rev-vdW-DF2 run on monolayer α-In2Se3 (tetrahedral side down) sliding over monolayer α-In2Se3 (tetrahedral side up) from the AcBbA BcCaB to the AcBbA CaAbC configuration, under 4 GPa of vertical compressive stress, atomic planes lettered upward, capitals mark anions (remark: not checked against measurements; a layer's own planes slip at some shifts, so it may keep its form only by symmetry) finished: in-plane lattice constant held at the single-layer value = 4.057 Å, change in the electrostatic potential rise from the vacuum below to the vacuum above = 34.3 mV, out-of-plane 2D switchable polarisation (magnitude of ΔPz/2) = 0.152 pC/m
r²SCAN+rVV10 run on R-type MoS2 homobilayer switching from AbA BcB to AbA CaC stacking by interlayer sliding, with -4% biaxial strain applied, stacking notation starts at the bottom, capitals mark anions (remark: not checked against measurements) finished: in-plane lattice parameter a constrained to the monolayer value with the stated strain applied = 3.044 Å, change in the electrostatic potential rise from the vacuum below to the vacuum above = 82.8 mV, out-of-plane 2D switchable polarisation (magnitude of ΔPz/2) = 0.366 pC/m, energy per unit area required to separate the layers = 22.57 meV Å⁻², potential energy barrier for sliding one layer over the other = 12.14 meV per unit cell, area-normalised energy barrier to interlayer sliding = 1.512 meV Å⁻²
rev-vdW-DF2 run on 3-layer stack of BN in Ab Ca Ab stacking, atomic planes listed from the bottom, A/B/C for anions and a/b/c for cations (remark: not checked against measurements) finished: in-plane lattice constant held at the single-layer value = 2.509 Å, per-interface interlayer cohesive energy = 20.84 meV Å⁻², electrostatic potential of the top vacuum region relative to the bottom one = 0.0 mV, OOP 2D polarization (positive when pointing up) = 0.000 pC/m
LDA run on R-type WS2 homobilayer switching from AbA BcB to AbA CaC stacking by interlayer sliding, with -2% biaxial strain applied, stacking notation starts at the bottom, capitals mark anions (remark: not checked against measurements) finished: in-plane lattice parameter a constrained to the monolayer value with the stated strain applied = 3.068 Å, change in the electrostatic potential rise from the vacuum below to the vacuum above = 140.8 mV, out-of-plane 2D switchable polarisation (magnitude of ΔPz/2) = 0.623 pC/m, potential energy barrier for sliding one layer over the other = 16.07 meV per unit cell, area-normalised energy barrier to interlayer sliding = 1.971 meV Å⁻², maximum interlayer shear stress = 572 MPa
r²SCAN+rVV10 run on few-layer MoSe2 (N = 4, stacking order AbA BcB CbC BcB), atomic planes listed from the bottom, A/B/C for anions and a/b/c for cations finished: in-plane lattice constant held at the single-layer value = 3.302 Å
r²SCAN+rVV10 run on R-type WSe2 homobilayer switching from AbA BcB to AbA CaC stacking by interlayer sliding, with -2% biaxial strain applied, stacking notation starts at the bottom, capitals mark anions (remark: not checked against measurements) finished: in-plane lattice parameter a constrained to the monolayer value with the stated strain applied = 3.237 Å, change in the electrostatic potential rise from the vacuum below to the vacuum above = 81.1 mV, out-of-plane 2D switchable polarisation (magnitude of ΔPz/2) = 0.359 pC/m, energy per unit area required to separate the layers = 21.83 meV Å⁻², potential energy barrier for sliding one layer over the other = 13.20 meV per unit cell, area-normalised energy barrier to interlayer sliding = 1.454 meV Å⁻²